Computed values

- Ga4AlAsSb4 in Cm, (010) surface, 6.4 Å film: HSE06 ionization energy 5.11 eV
- Ga₅NP₃As(112̄0) slab in R3m, 5.6 Å film: HISS ionization energy 6.00 eV
- KYbS2, (11-20) film, about 8 Å thick: GGA-PBEsol (remark: 4f levels left out) ionization energy 4.58 eV
- RaCd₂Sb₂(112̄0) slab in P3̄m1, 12.0 Å film: HSE06 ionization energy 3.93 eV
- MnTe₂S₆ in C2/m, 2D form, 2 layers: rVV10 ionization energy 5.79 eV
- ZrGeSSe₃ in Cmc2₁, 2D form, 2 layers: r2SCAN+D3(BJ) ionization energy 5.22 eV
- KHS in Cmcm, (100) surface, 4.6 Å film: HSE06 ionization energy 5.57 eV
- ordered Cd₀.₂Zn₀.₈Se₀.₈Te₀.₂(010) slab in Imm2, 8.2 Å film: LDA ionization energy 5.20 eV